Calculated properties

Q: What does r2SCAN meta-GGA give for Y4Mg5Ni2 in P2/m?
A: The nearest-neighbour Ni–Ni distance is 2.72 Å, the NN Y–Ni separation is 2.73 Å, the NN Mg–Ni separation is 2.91 Å and the nearest-neighbour Mg–Mg distance is 2.97 Å.

Q: What does r2SCAN+rVV10 give for vacancy-ordered double perovskite rubidium hexaiodopalladate?
A: The NN Pd–I separation is 2.70 Å and the NN Rb–I separation is 3.94 Å.

Q: What does r2SCAN meta-GGA give for LaPdP in P63/mmc?
A: The NN Pd–P separation is 2.47 Å, the NN La–P separation is 3.15 Å and the NN La–Pd separation is 3.15 Å.

Task: estimate the r2SCAN+rVV10 result for La5Zn2O2 in Ima2.
Answer: NN La–O separation 2.29 Å and NN La–Zn separation 2.98 Å

Q: What does r2SCAN meta-GGA give for Zr4RhSi in I422?
A: The NN Rh–Si separation is 2.69 Å and the NN Zr–Rh separation is 2.82 Å.

Task: estimate the r2SCAN meta-GGA result for Mg6Pd16Si7 in Fm-3m.
Answer: NN Pd–Si separation 2.43 Å and NN Mg–Pd separation 2.78 Å

Q: What does r2SCAN meta-GGA give for Ca2MgPd3Ga4 in P-4m2?
A: The NN Pd–Ga separation is 2.50 Å, the NN Mg–Ga separation is 2.67 Å and the NN Ca–Pd separation is 3.17 Å.

Task: estimate the r2SCAN meta-GGA result for Y4RuZn3 in P4/mmm.
Answer: NN Y–Ru separation 2.97 Å and NN Y–Zn separation 3.06 Å

Task: estimate the r2SCAN meta-GGA result for Li7NpSe6 in R3.
Answer: NN Li–Se separation 2.53 Å and NN Np–Se separation 2.75 Å

Task: estimate the r2SCAN meta-GGA result for YSc2Pt in Immm.
Answer: NN Sc–Pt separation 2.75 Å and NN Y–Pt separation 3.06 Å

Task: estimate the r2SCAN meta-GGA result for Sr3Th2NpN6 in C2/m.
Answer: NN Np–N separation 2.43 Å, NN Th–N separation 2.49 Å and NN Sr–N separation 2.73 Å

Q: What does r2SCAN+rVV10 give for CuIn5Se8 in P-42m?
A: The NN Cu–Se separation is 2.43 Å and the NN In–Se separation is 2.56 Å.